First-principles data

A Cl atom (bonded to 3 Rh of the surface; one of 2 alike) of reacted WOCl4 (split into Cl2OW (on Rh) and 2 × Cl (on Rh)) on adsorbate-free Rh(111) (coverage = 1.01/nm2) was studied in RPBE ΔSCF on r2SCAN+rVV10 geometries (remark: not checked against measurements; other products may be lower), where its ΔBE(Cl 2p3/2) vs. Cl bonded to W in WOCl4(g) (adsorbate-free surface work function Φ added) equals -2.28 eV.

A Cl atom (bonded to Si of the surface; one of 2 alike) of intact adsorbed InCl3 on bare NiSi(010), in the setting Pnma, whose b is the shortest axis (coverage 0.89 per nm²) was studied in RPBE ΔSCF on r2SCAN+rVV10 geometries (remark: not checked against measurements; the thin slab distorts; the surface is metastable, as it has a lower form; partly dissociated, with a bond stretched by over 18%; at best metastable, as a reacted form is lower), where its ΔBE(Cl 2p3/2) vs. Cl bonded to In in InCl3(g) (adsorbate-free surface work function Φ added) equals -2.40 eV.

A Cl atom (bonded to Ta of the surface; accepting an H bond from O) of reacted HCl (split into Cl (on Ta) and H (on O)) on a-Ta2O5 (4.7 OH/nm²) (coverage = 0.79/nm2) was studied in r2SCAN ΔSCF on r2SCAN+rVV10 geometries (remark: not checked against measurements; one small patch, and a learned potential made the glass; the surface is metastable, as it has a lower form; other products may be lower), where its Cl 2p3/2 binding energy minus that of Cl bonded to H in gaseous HCl equals -4.51 eV, its initial-state term of ΔE_B(Cl 2p3/2) relative to Cl attached to H in HCl gas equals -1.88 eV and its final-state contribution to the Cl 2p3/2 core-level shift relative to Cl bonded to H in gas-phase HCl equals -2.63 eV.

A Cl atom (in Cl3W; bonded to W; accepting an H bond from O; one of 3 alike) of the adsorbed product of the step O-H* + O-WCl4* → (O)2WCl3* + HCl (earlier: WCl5 binds at O-H and loses Cl as HCl) on hydroxylated α-Al2O3(0001) surface with 15.3 bridging OH groups per nm² (coverage = 0.73/nm2) was studied in HSE06 ΔSCF on r2SCAN+rVV10 geometries (remark: not checked against measurements; the product may have lower forms; less sure, as electrons probably drifted into a level that the hole pulls down), where its Cl 2p3/2 binding energy minus that of Cl bonded to H in gaseous HCl equals -5.03 eV.

Within HSE06 ΔSCF on r2SCAN+rVV10 geometries, a Cl atom (bonded to Mo; accepting an H bond from O; one of 4 alike) of intact adsorbed MoCl5 on (101) surface of α-cristobalite SiO2 with a single-silanol density of 4.9 nm⁻² (coverage = 0.61/nm2) (remark: not checked against measurements) is found to have a Cl 2p3/2 binding energy minus that of Cl bonded to H in gaseous HCl of -2.84 eV.

Within PBEsol ΔSCF on r2SCAN+rVV10 geometries, a Cl atom (in Cl5Si2; bonded to Si; one of 5 alike) of reacted Si2Cl6 (split into Cl5Si2 (on As) and Cl (on Ga)) on bare GaAs(110) (coverage 0.74 per nm²) (remark: not checked against measurements; other products may be lower) is found to have a Cl 2p3/2 binding energy minus that of Cl bonded to Si in gaseous Si2Cl6 of -1.33 eV.

A Cl atom (bonded to Ga of the surface; accepting an H bond from O) of reacted HCl (split into Cl (on Ga) and H (on O)) on clean β-Ga2O3(010) slab (coverage = 0.73/nm2) was studied in HSE06 ΔSCF on r2SCAN+rVV10 geometries (remark: not checked against measurements; the surface is metastable, as it has a lower form; other products may be lower), where its Cl 2p3/2 binding energy minus that of Cl bonded to H in gaseous HCl equals -2.81 eV.

Within PBEsol ΔSCF on r2SCAN+rVV10 geometries, a Cl atom (in Cl5Si2; bonded to Si; accepting an H bond from O; one of 4 alike) of the adsorbed product of the step O-H* + Si2Cl6 → O-Si(SiCl3)Cl2* + HCl (SiCl3 = trichlorosilyl) on hydroxyl-covered hexagonal La2O3(0001) bearing 10.0 OH groups per square nanometer (coverage = 0.83/nm2) (remark: not checked against measurements; one of several forms of this termination; the surface is metastable, as it has a lower form; the product may have lower forms; a little less sure, as it converged slowly) is found to have a Cl 2p3/2 binding energy minus that of Cl bonded to Si in gaseous Si2Cl6 of -3.34 eV.

A Cl atom (bonded to Zr; accepting 2 H bonds from O; one of 4 alike) of intact adsorbed ZrCl4 on β-Si3N4(0001) with 6.0 OH and 6.0 NH per nm² (coverage 0.67 per nm²) was studied in HSE06 ΔSCF on r2SCAN+rVV10 geometries (remark: not checked against measurements; the surface is metastable, as it has a lower form; a bond of the surface opens), where its Cl 2p3/2 binding energy minus that of Cl bonded to Zr in gaseous ZrCl4 equals -1.71 eV.

A Cl atom (bonded to Si) of intact adsorbed SiHCl3 on hydroxylated monoclinic ZrO2(-111), with 4.5 bridging OH per nm² (coverage 0.75 per nm²) was studied in r2SCAN ΔSCF on r2SCAN+rVV10 geometries (remark: not checked against measurements; at best metastable, as a reacted form is lower; a bond of the surface opens), where its Cl 2p3/2 binding energy minus that of Cl bonded to Si in gaseous SiHCl3 equals -3.46 eV, its initial-state term of ΔE_B(Cl 2p3/2) relative to Cl attached to Si in SiHCl3 gas equals -2.13 eV and its final-state contribution to the Cl 2p3/2 core-level shift relative to Cl bonded to Si in gas-phase SiHCl3 equals -1.33 eV.

A Cl atom (in CH3AlCl; bonded to Al, and to Cu of the surface) of reacted AlMe2Cl (split into CH3AlCl (on Cu and O) and CH3O (with O from the slab, with no bond to the surface)) on bare, unpassivated (111) Cu2O (coverage = 0.81/nm2) was studied in PBEsol ΔSCF on r2SCAN+rVV10 geometries (remark: not checked against measurements; another termination may be more stable; the surface is metastable, as it has a lower form; other products may be lower), where its core-level Cl 2p3/2 binding-energy shift relative to Cl bonded to Al in gaseous AlMe2Cl equals -0.54 eV.

Within r2SCAN ΔSCF on r2SCAN+rVV10 geometries, a Cl atom (in Cl2P; bonded to P, and to Hf of the surface) of reacted PCl3 (split into Cl2P (on Hf and O) and Cl (on Hf)) on hydroxylated monoclinic HfO2(-111), with 2.3 terminal OH and 2.3 bridging OH per nm² (coverage 0.76 per nm²) (remark: not checked against measurements; other products may be lower) is found to have a Cl 2p3/2 binding energy minus that of Cl bonded to P in gaseous PCl3 of -2.12 eV, an initial-state term of ΔE_B(Cl 2p3/2) relative to Cl attached to P in PCl3 gas of -0.72 eV and a final-state contribution to the Cl 2p3/2 core-level shift relative to Cl bonded to P in gas-phase PCl3 of -1.40 eV.

Within PBEsol ΔSCF on r2SCAN+rVV10 geometries, a Cl atom (in Cl5Si2; bonded to Si; one of 5 alike) of the adsorbed product of the step Si-H* + Si2Cl6 → Si-Si(SiCl3)Cl2* + HCl (SiCl3 = trichlorosilyl) on (2×1)-reconstructed Si0.5Ge0.5(100) with each dimer atom capped by a single H (coverage = 0.82/nm2) (remark: not checked against measurements; one random arrangement of the alloy; the product may have lower forms) is found to have a Cl 2p3/2 binding energy minus that of Cl bonded to Si in gaseous Si2Cl6 of -1.61 eV.

Within r2SCAN ΔSCF on r2SCAN+rVV10 geometries, a Cl atom (bonded to 2 Zn of the surface) of reacted SiH2Cl2 (split into ClFH2Si (with F from the slab, with no bond to the surface) and Cl (on Zn)) on fluorinated wurtzite ZnO(10-10) slab, 11.9 F per nm² (coverage = 0.75/nm2) (remark: not checked against measurements; the surface is metastable, as it has a lower form; other products may be lower) is found to have a Cl 2p3/2 binding energy minus that of Cl bonded to Si in gaseous SiH2Cl2 of -1.06 eV, an initial-state term of ΔE_B(Cl 2p3/2) relative to Cl attached to Si in SiH2Cl2 gas of 0.60 eV and a final-state contribution to the Cl 2p3/2 core-level shift relative to Cl bonded to Si in gas-phase SiH2Cl2 of -1.66 eV.